Crystal, Theory, Remark, Result
single Se atom on a pristine freestanding h-BN monolayer, r2SCAN+rVV10, r2SCAN+rVV10 missed the one such barrier measured; bonds of the sheet break open; the atom probably desorbs more easily than it passes, barrier to pass through the sheet from where it lands 7.81 eV
isolated Ag adatom on free-standing graphene containing a Stone-Wales defect, RPBE on r2SCAN+rVV10 geometries, not checked against measurements; the atom heals the defect, barrier to pass through the sheet from where it lands 5.97 eV
one Na atom on a free-standing 1H-MoTe2 monolayer with a top-bottom Te vacancy pair at the closest possible separation, HSE06+rVV10 on r2SCAN+rVV10 geometries, not checked against measurements, barrier to pass through the sheet from where it lands 1.29 eV
"one Sb atom on suspended single-layer 1T-TiS2 with a closest-spaced pair of V_S, one per face", RPBE on r2SCAN+rVV10 geometries, not checked against measurements; the empty opening is metastable, barrier to pass through the sheet from where it lands 1.11 eV
one Sr atom on free-standing graphene with a divacancy whose 4 rim atoms are replaced by N, HSE06+rVV10 on r2SCAN+rVV10 geometries, not checked against measurements; leaving the opening costs more, barrier to pass through the sheet from where it lands 3.81 eV
"single Zr atom on free-standing graphene with a four-atom hole made by removing one C and the three atoms bonded to it, whose 6 rim atoms each carry one H", r2SCAN+rVV10, not checked against measurements; assumes that the spin changes freely; leaving the opening costs more, barrier to pass through the sheet from where it lands 0.16 eV; barrier to pass through the sheet from its deepest site 0.30 eV
isolated Hf atom on suspended pristine graphene, HSE06+rVV10 on r2SCAN+rVV10 geometries, not checked against measurements, barrier to pass through the sheet from where it lands 6.84 eV
one Ru atom on free-standing monolayer 1H-MoS2 with a vacancy of one Mo and three of its S neighbours (cut from the upper face), rev-vdW-DF2 on r2SCAN+rVV10 geometries, not checked against measurements; assumes that the spin changes freely; leaving the opening costs more, barrier to pass through the sheet from where it lands (from above) 0.83 eV; barrier to pass through the sheet from where it lands (from below) 0.00 eV
Cd adatom on free-standing graphene with a divacancy having 4 edge C atoms substituted by N, RPBE on r2SCAN+rVV10 geometries, not checked against measurements; leaving the opening costs more, barrier to pass through the sheet from where it lands 0.91 eV
"isolated Cu atom on suspended defect-free single-layer 2H-MoS2, strained 4% biaxially in tension", RPBE on r2SCAN+rVV10 geometries, not checked against measurements, barrier to pass through the sheet from where it lands 2.91 eV
isolated Mn atom on suspended pristine graphene, RPBE on r2SCAN+rVV10 geometries, not checked against measurements; assumes that the spin changes freely, barrier to pass through the sheet from where it lands 7.13 eV
"Hf single atom on pristine 1T-phase HfSe2 monolayer, free-standing", r2SCAN+rVV10, not checked against measurements; assumes that the spin changes freely, barrier to pass through the sheet from where it lands 1.68 eV
"one Mo atom on suspended single-layer 1T-ZrS2 with a closest-spaced pair of V_S, one per face", RPBE on r2SCAN+rVV10 geometries, not checked against measurements; may not be converged; the empty opening is metastable; a trap on the path costs more to leave; assumes that the spin changes freely, barrier to pass through the sheet from where it lands 1.12 eV
Re single atom on freestanding graphene with a one-hexagon pore whose 6 edge atoms are singly passivated by F, rev-vdW-DF2 on r2SCAN+rVV10 geometries, not checked against measurements; a trap on the path costs more to leave, barrier to pass through the sheet from where it lands 1.02 eV
"one Au atom on free-standing monolayer 1H-MoS2 with one S vacancy in the top face, under 6% biaxial tensile strain", RPBE on r2SCAN+rVV10 geometries, "not checked against measurements; from below, a trap on the path costs more to leave; the highest hop lies on one face, not in the crossing; assumes that the spin changes freely; leaving the opening costs more", barrier to pass through the sheet from where it lands (from above) 2.53 eV; barrier to pass through the sheet from where it lands (from below) 0.76 eV
one Sr atom on free-standing pristine monolayer 1H-MoTe2, r2SCAN+rVV10, not checked against measurements; assumes that the spin changes freely, barrier to pass through the sheet from where it lands 2.94 eV